Computed values

## hcp Lu(0001) slab, 16.1 Å film
r²SCAN+D3(BJ) results
remark: doubtful: it includes the strain energy of another functional's geometry
surface energy per unit area: 1.46 J m-2

## wurtzite AlAs(10-10) slab (space group P63mc), 13.8 Å film
PBE+D3(BJ) results
remark: doubtful: it includes the strain energy of another functional's geometry
surface energy per unit area: 0.90 J m-2

## SrSnP (space group P4/nmm), (100) surface, 4.3 Å film
r²SCAN results
remark: doubtful: it includes the strain energy of another functional's geometry
surface energy per unit area: 0.73 J m-2

## fcc Cu(110) slab, 5.0 Å film
EAM (force field) results
surface energy per unit area: 1.41 J m-2
measured: Cu (Fm-3m): mean surface energy 1.78 J/m²